monoclinic Mg5(CO3)4(OH)2·4H2O [P21/c, #14] by r2SCAN+rVV10 => formation energy from the elements -1.8 eV/atom; vs experiment: formation enthalpy = -6514.9 kJ/mol for Mg5(CO3)4(OH)2(H2O)4 (hydromagnesite, 298.15 K)
hexagonal DyPtAs [P63/mmc, #194] by r²SCAN => formation energy from the elements -1.4 eV/atom
cubic K2UTiO6 [Fm-3m, #225] by r²SCAN => formation energy from the elements -3.0 eV/atom
tetragonal CsK2Ag2Cl7 [I4/mmm, #139] by r2SCAN+rVV10 => formation energy from the elements -1.5 eV/atom
orthorhombic Zr2Ge [Pnma, #62] by r²SCAN => formation energy from the elements -0.7 eV/atom
monoclinic In2NbBr4Cl2 [C2/m, #12] by r2SCAN+rVV10 => formation energy from the elements -1.1 eV/atom
cubic Mn2AuS4 [Fd-3m, #227] by r²SCAN => formation energy from the elements -0.6 eV/atom
Ra2Cu3O4Br2 [I4/mmm] by r2SCAN+U => formation energy from the elements -1.6 eV/atom
orthorhombic Co5Ni [Cmmm, #65] by r²SCAN => formation energy from the elements 0.0 eV/atom
Ho2O3 [P-3m1] by r²SCAN => formation energy from the elements -3.9 eV/atom; vs experiment: Ho2O3 (C-type, Ia-3): formation enthalpy = -1880.7 kJ/mol (298 K)
tetragonal CuCrAsO6 [P42nm, #102] by r2SCAN+U => formation energy from the elements -1.3 eV/atom
Na3MnIn3O8 [R-3m] by r2SCAN+U => formation energy from the elements -1.9 eV/atom
monoclinic Rb3LaAc2O6 [C2/m, #12] by r²SCAN => formation energy from the elements -2.8 eV/atom
monoclinic C4H4N6S2 [C2/c, #15] by r2SCAN+rVV10 => formation energy from the elements 0.1 eV/atom
orthorhombic BaCl2 [Pnma] by r2SCAN+rVV10 => formation energy from the elements -3.0 eV/atom; vs experiment: formation enthalpy = -858.6 kJ/mol (α, 298.15 K, solution calorimetry)
hexagonal BaCaS2 [P63/mmc, #194] by r2SCAN+rVV10 => formation energy from the elements -2.4 eV/atom